Calculated properties

* amorphous InGaZnO4 of low density (5.53 g/cm³), O atom (bonded to 1 In, 1 Ga and 1 Zn; 3.77 Å from the defect) at interstitial H (charge -1; as a hydroxyl; nearest metals Zn at 2.4 Å, Ga at 2.4 Å, Ga at 2.5 Å, Ga at 2.6 Å and In at 2.7 Å): LAK on r2SCAN geometries (remark: such values missed their lab check; a learned potential made the glass; metals trap two of the electrons, and in HSE06 such forms are almost never as stable as charge +1; includes a lasting rearrangement of the glass) oxygen-17 quadrupolar coupling C_Q 4.64 MHz
* alpha-quartz SiO2 (P3221), Al on Si's site next to C on Si's site, charge 0, spin 1/2, about C1 symmetry, nucleus: C with 3 O at 1.24 to 1.30 Å, part of the defect, 2.52 Å from the atom with the most spin: DFT-HSE06 ¹³C hyperfine A-tensor eigenvalue closest to zero -0.90 MHz, ¹³C hyperfine principal value A_2 (intermediate in magnitude) -1.18 MHz, largest-magnitude principal value of the ¹³C hyperfine tensor 1.85 MHz, core-polarization contribution to the ¹³C isotropic hyperfine coupling constant 0.06 MHz
* gas-phase SnH⁺ production via e⁻ + SnH(CF3) → SnH⁺ + CF3 + 2e⁻: r2SCAN-D4//ωB97X-D3(BJ) (remark: not checked against measurements) thermodynamic threshold energy at 0 K 9.63 eV
* Cl adsorbed on clean Ru(0001), coverage 5.3 nm⁻², reaction Cl(g) → Cl(surface), 0.76 nm² surface cell: rev-vdW-DF2//r2SCAN+rVV10 (remark: r2SCAN+rVV10 missed its lab check) ΔE_r averaged over coverage from 0 to this value -3.99 eV
* alpha-Al2O3 (No. 167), F–C complex (F_{O}–C_{Al}), charge +2, C1 symmetry, local vibrational mode: the highest of 3: RPBE at r2SCAN's lattice (remark: its lab check passed, but had no case like this) harmonic vibrational frequency 1386 cm^-1
* 4H-SiC, B–B complex (B_{C}–B_{C}), 4H polytype, charge -1, spin 1/2, on the quasi-cubic site of C and the quasi-cubic site of C, about Cs symmetry: DFT-HSE06 total net spin on boron atoms 0.47 electrons, total net spin on carbon atoms 0.26 electrons, total net spin on silicon atoms 0.27 electrons
* an isolated pair of neutral K and Zn atoms, lowest electronic state found, relative to the separate atoms: scalar-relativistic Hartree-Fock (remark: not checked against measurements) interatomic potential at 1.8 Å 6.963 eV, interatomic potential at 2 Å 4.448 eV, interatomic potential at 2.2 Å 2.866 eV, interatomic potential at 2.4 Å 1.847 eV, interatomic potential at 2.6 Å 1.181 eV, interatomic potential at 2.8 Å 0.749 eV
* the C40 VSi2(0001) / 2.8 O atoms per nm² / C40 VSi2(0001) junction, listed from the bottom up, close-packed rows parallel: r2SCAN + Landauer transport (remark: this method missed its lab check on sharp joins of pure metals; an idealized interface; its magnetic state is unsure) specific resistance of the spin-up channel 4.04 fΩ m², spin-down RA product 3.34 fΩ m²
* amorphous Ta2O5 with 4.7 OH per 100 Å² of surface, reaction [C5H13O2Si]* + Ru(tmm)(CO)3 → [C5H13O2Si]Ru(tmm)(CO)2* + CO (Ru(tmm)(CO)3 = tricarbonyl(trimethylenemethane)ruthenium) at a full inhibitor layer of trimethoxy(propyl)silane (bound by Si(nPr)(OMe)3 + H* → SiC5H13O2* + CH4O; 1.6 per nm²), less one molecule per cell,, at a gas pressure of 10 Pa, in a 1.27 nm² simulation cell: transition-state theory on optB88-vdW//r2SCAN+rVV10 (remark: not checked against measurements; an unconfirmed saddle; one patch of a glass that a learned potential made; the slab has a lower form; with estimated vibrations) log10 k_fwd (k_fwd in s⁻¹, adsorbed reactant) at 250 °C -5.4
* aqueous cleavage of the Si-Si bond of Si(SiH3)(CH3)(OH)-SiH3 (a cluster model of silicon with carbon) by HF, microsolvated by 3 extra waters, 1 mol/L etchant, associative route: LC-ωPBE-D3(BJ)/SMD//B3LYP-D4 (remark: this method missed its lab check; the change with temperature is unreliable) log10 of the reaction rate per bond in 1/s from the Eyring equation at 80 °C with 1 M etchant -3.8
* F2 adsorption complex on clean Cu(111), coverage 1.14 per nm², reacted: split into 2 × F (on Cu), 1 F-F bond opened: RPBE (remark: the same calculation in r2SCAN+rVV10 missed its lab check) reactive adsorption energy from the gas (negative if exothermic) -5.25 eV
* a-InZnO (In:Zn = 1:2), O atom (bonded to 2 In and 3 Zn; 3.34 Å from the defect) at an O vacancy (charge +2; the missing O was bonded to 3 In and 2 Zn; nearest metals Zn at 2.2 Å, In at 2.4 Å, In at 2.4 Å, Zn at 2.4 Å and In at 2.6 Å): HSE06 on r2SCAN geometries (remark: such values missed their lab check; a learned potential made the glass) oxygen-17 quadrupolar coupling C_Q 2.32 MHz
* interstitial Mo in amorphous Ti35Al15N50, inserted into the largest voids, then relaxed, average over sites: RPBE on r2SCAN geometries (remark: not checked against measurements; a learned potential made the glass) solution energy referenced to bulk Mo 1.45 eV
* Al2Ti (Cmmm), randomly placed Ti vacancies, 6.2 per 100 lattice sites, or 19% of the Ti sites: r2SCAN on PBEsol geometries approx. Ti share of PDOS(E_F) 86 %, approx. Al share of PDOS(E_F) 14 %
* zinc-blende GaAs, Ge substitutional on As, 1E20 defects/cc, defect charge -1, free-carrier scattering off: r2SCAN + T-matrix and Boltzmann transport (remark: this method missed its lab check on dopants that give free carriers; the defect's scattering is probably a little low; the change in the bonds probably reaches beyond the atoms calculated) mode-averaged phonon-defect scattering rate at ν = 0.5 THz 0.0014 ns⁻¹, mode-averaged phonon-defect scattering rate at ν = 1 THz 0.029 ns⁻¹, mode-averaged phonon-defect scattering rate at ν = 1.5 THz 0.32 ns⁻¹, mode-averaged phonon-defect scattering rate at ν = 2 THz 5.1 ns⁻¹, mode-averaged phonon-defect scattering rate at ν = 3 THz 6.1 ns⁻¹, mode-averaged phonon-defect scattering rate at ν = 4 THz 0.27 ns⁻¹
* one K atom on free-standing monolayer 1T-PtSe2 with one Se vacancy in the upper face, where it lands from below: r2SCAN+rVV10 (remark: this method missed its lab check) z (mid-plane of the sheet = 0) -3.62 Å
* 4-layer WSe2 with AbA CaC AcA CaC stacking, sites labeled bottom to top, uppercase for anions and lowercase for cations: DFT (LDA) (remark: not checked against measurements) a (constrained to the monolayer lattice constant a_ML) 3.252 Å, potential step (top vacuum minus bottom vacuum) 66.1 mV, out-of-plane dipole moment per unit area P_2D (positive upward) 0.585 pC/m
* the reaction CCCC* → CCC* + C* on Mo(321): rev-vdW-DF2 (remark: this method missed its lab check; the saddle has no imaginary mode on a rigid slab) activation energy (E_a) relative to the adsorbed reactant state 1.04 eV
* aqueous conversion of [Sn(C6H4O2)(H2O)2] (distorted seesaw, singlet, ligand bound by 2 phenolic O) to [Sn(C6H4O2)] (bent, singlet, ligand bound by 2 phenolic O), balanced by liquid water; ligand, in any protonation state: catecholate: LC-ωPBE-D3(BJ)/SMD//B3LYP-D4 with no outer waters (remark: not checked against measurements) ΔG°(25 °C) 8.1 kJ mol⁻¹
* interstitial Ba in amorphous Si3N4, average of the lowest-energy sites of the cells: DD-PBE0 on r2SCAN geometries (remark: not checked against measurements; a learned potential made the glass; the guest binds to a flaw of the glass in some cells; a charge between them is left out, as it didn't stay on the guest) ε(+2/0) − E_v 2.07 eV
* isolated neutral Zn–Zr atom pair, projectile: Zr, target: Zn at rest, energy: lab frame, scattering: classical, potential: repulsive part, state: lowest found: scalar-relativistic r2SCAN (remark: not checked against measurements) nuclear stopping cross section per target atom at a projectile energy of 240 eV 477 eV Å², nuclear stopping cross section per target atom at a projectile energy of 719 eV 878 eV Å², nuclear stopping cross section per target atom at a projectile energy of 2395 eV 1630 eV Å², nuclear stopping cross section per target atom at a projectile energy of 7186 eV 2610 eV Å²
* the reaction SiO* → O* + Si* on Al/Ir-terminated IrAl(110): optB88-vdW//rev-vdW-DF2 (remark: the same calculation in rev-vdW-DF2 missed its lab check; a pose that displaces a surface atom is lower; only an estimate, as no saddle converged) activation energy (E_a) relative to the adsorbed reactant state 0.38 eV
* vacuum-separated ZrO2 (001) slab containing 3 cation planes and constructed from the non-centrosymmetric orthorhombic structure (space group Pca2_1), polar axis [001], no adsorbates, faces labeled by the initial (as-cut) polarization direction: r2SCAN on r2SCAN+rVV10 geometries (remark: not checked against measurements) polymorph energy of the bulk from which the slab was cut, measured from the monoclinic (P21/c) bulk 50.0 meV per cation
* asymmetric 45.0° grain boundary (4 -4 1)/(-1 -14 10) (Σ99) in fluorite CoSi2: DFT-r2SCAN largest Voronoi-vertex distance to the nearest nucleus 2.39 Å
* ferroelectric orthorhombic (Pca2_1) Hf0.25Zr0.75O2 with 3.12% uncompensated oxygen vacancies (per O site), fully relaxed, one Zr24Hf8O62 special quasirandom structure (SQS), single-domain, x_1 along the long axis and x_3 along P, with P referenced to fluorite: DFT-PBEsol (remark: not checked against measurements) e33 -1.83 C/m², e31 -1.38 C/m², e32 -1.62 C/m², e15 -0.23 C/m², e24 0.74 C/m²
* vacancy-compensated Sr-doped HfO2 in the antipolar Pbca structure, 3.12% Sr on cation sites, 1.56% V_O on O sites, ε_xx = ε_yy = -2% referred to the polar phase's (001) plane, this phase's own lowest-energy orientation, one SQS realization, Hf31SrO63: r2SCAN+rVV10 (remark: not checked against measurements) shortest pseudocubic lattice parameter 4.922 Å, median of the three pseudocubic lattice parameters 5.138 Å, longest pseudocubic lattice constant 5.247 Å
* gas-phase reaction Si5H12 → Si(SiH3)3 + SiH3: CCSD(T)//PBE0-D3(BJ) ΔH_diss(298 K) of the bond 303.7 kJ mol⁻¹
* cubic BN (No. 216), Si substitutional on B, μ_i = μ_i(pure element) for every species: DFT-HSE06 (remark: not checked against measurements) formation energy with the Fermi level at midgap 2.89 eV, energetically most favorable charge state, Fermi level halfway between VBM and CBM 1 e, E_form at the VBM (q = +1) -0.01 eV
* amorphous Al2O3 sandwiched between Mo(110) electrodes with 6.2 additional O atoms/nm², Al atom (bonded to 4 O at 1.77 to 1.82 Å; 2.1 Å from the defect's centre; 2.5 Å into the amorphous Al2O3 from the electrode's outer plane) at an O vacancy (3.9 Å into the amorphous Al2O3 from the electrode's outer plane) in a stack: PBEsol ΔSCF on r2SCAN geometries (remark: atoms' shifts narrowly missed their lab check; one small model of the interface; the stack has a lower, rebuilt form; includes a wider rearrangement of the stack; the shift's zero is unsure by a few tenths of an eV; the frozen core made Al's shifts 12% off in test molecules) Al 2p BE shift (reference: mean peak position in defect-free amorphous Al2O3, 3–5.5 Å from the metal) -0.54 eV, Al 2p core-level shift in the initial-state approximation, referenced to the average over sites 3–5.5 Å from the metal in defect-free a-Al2O3 0.08 eV, Al 2p ΔBE, final-state part (ref. mean line 3–5.5 Å from the metal in defect-free a-Al2O3) -0.62 eV
* regular Si-O bond near the interface of SiO2 on the polar faces of GaN, 1.3 Å into the amorphous SiO2 from interface 1, the Ga face, (0001), of GaN against SiO2, total charge 0, reaction: among the atoms of Si-O + H2, a step that breaks Ga-O and H-H and forms Ga-H and O-H: HISS + transition-state theory with a kT/h prefactor (remark: one path at one site in one model; a more direct path may be much lower; not checked against measurements) log10(k_forward [s⁻¹]), ZPE included, at 125 °C -21.9, log10(k_forward [s⁻¹]), ZPE included, at 400 °C -7.4, log10 of the backward rate constant in s⁻¹, including ZPE correction, at 125 °C -19.0, log10 of the backward rate constant in s⁻¹, including ZPE correction, at 400 °C -5.7
* gaseous SbH2Br: PBE0-D3(BJ) Sb-H bond length (central atom to ligand) 1.712 Å, Sb-Br bond length (central atom to ligand) 2.512 Å, IAO atomic charge at the Sb centre 0.50 e, Bader charge of the central Sb atom 1.12 e
* amorphous In-Ga oxide (In:Ga = 1:2), O atom (bonded to 3 Ga; 2.82 Å from the defect) at interstitial H (charge +1; as a hydroxyl; nearest metals Ga at 2.5 Å, Ga at 2.5 Å, Ga at 2.7 Å, Ga at 3.3 Å and Ga at 3.5 Å): DFT-r2SCAN (remark: such values missed their lab check; a learned potential made the glass) oxygen-17 quadrupolar coupling C_Q 4.07 MHz, η_Q 0.39